Computed values

| Crystal | Space group | System | Functional | Direction-averaged surface stress (tensile positive) [N/m] |
|---|---|---|---|---|
| BaPd2SbP (118) surface | I4/mmm | terminated by Ba over Pd | r2SCAN | 0.5 |
| YNiGe (001) surface | Pnma | terminated by Y over NiGe | r2SCAN | 0.2 |
| EuRh2P2 (001) surface | I4/mmm | terminated by a half-occupied layer of Eu over P | r2SCAN | 2.6 |
| fcc strontium (110) surface | - | terminated by Sr over Sr | r2SCAN | 0.2 |
| B2 TmTl (100) surface | - | terminated by a half-occupied layer of Tm over Tl | r2SCAN | 0.3 |
| Hg (elemental mercury) | P6/mmm | (21-31) surface plane, terminated by Hg over Hg and Hg | r2SCAN | 0.0 |
| YbNi (210) surface | Pnma | terminated by Ni over Yb | r2SCAN | 0.9 |
| ThBi | Pm-3m | (100) surface, ending in half a plane of Th over Bi | r²SCAN+rVV10 | -1.5 |
| Y2AlGe3 (100) surface | Pnma | terminated by Ge over Al | r2SCAN | 0.6 |
| MnIr8 (110) surface | I4/mmm | terminated by 3 Ir over MnIr2 | r2SCAN | 3.1 |
| Sc4CSb2 (103) surface | I4/mmm | terminated by a half-occupied layer of Sc over Sc and Sb | r2SCAN | 0.1 |
| Y3MgZn4 | R-3m | (0001) surface, ending in half a plane of Mg over Zn | r2SCAN | 0.5 |
| TiPd3Al (001) surface | Cmcm | terminated by TiPd3Al over TiPd3Al | r2SCAN | 1.9 |
| ilmenite-type MgSnO3 | R-3 | (0001) surface, ending in Mg over 3 O | r2SCAN | -2.4 |
| CsCl-type LaCd | Pm-3m | (100) surface, ending in half a plane of Cd over La | r2SCAN | 0.6 |
| TbAuGe (10-10) surface | P63mc | terminated by a half-occupied layer of Tb over AuGe | r2SCAN | -0.9 |
| NiGe (nickel monogermanide) | P63/mmc | (0001) surface plane, terminated by a half-occupied layer of Ni over Ge | r2SCAN | 5.9 |
| Cr3CAs (130) surface | Cmcm | terminated by As over 3 Cr | r2SCAN | 2.1 |
| YVB4 | Pbam | (010) surface, ending in 2 B over Y | r2SCAN | -0.3 |
| SrHg3 (10-10) surface | P63/mmc | terminated by 2 Hg over Hg | r2SCAN | 0.5 |
| foordite (tin niobate) | - | (110) surface plane, terminated by O over Sn, a half-occupied layer of O, Nb, 2 O and O | r2SCAN | 0.7 |
| Fe3Ge4 (010) surface | C2/m | terminated by Fe3Ge4 over Fe3Ge4 | r2SCAN | 1.2 |
| ordered ZnSe0.2S0.8 (100) surface | I-4m2 | terminated by Zn5SeS4 over Zn5SeS4 | r2SCAN | 0.2 |
| Ca5Au2 (100) surface | C2/c | terminated by Ca over Au | r2SCAN | 0.5 |
| Hf4NiP (100) surface | P4/mcc | terminated by a half-occupied layer of P over Hf | r2SCAN | -0.3 |
| LiYW2O8 | P2/c | (011) surface, ending in O over half a plane of Li2O2 and W | r2SCAN | 1.3 |
| Fe3Ge2 (01-12) surface | R-3m | terminated by Fe over Ge | r2SCAN | 0.7 |
| YIrAl (101) surface | Pnma | terminated by YIr over Y | r2SCAN | 2.0 |
| Heusler CuAuZn2 (110) surface | - | terminated by CuAuZn2 over CuAuZn2 | r2SCAN | 3.1 |
| Ti5S8 (11-1) surface | C2/m | terminated by 2 S over 2 Ti | r2SCAN | 0.5 |
| Sr2Pt(OH)8 (100) surface | P21/c | terminated by H over O, H and O | r2SCAN | 0.4 |
| TiRuRhGa (110) surface | F-43m | terminated by TiRuRhGa over TiRuRhGa | r2SCAN | 3.0 |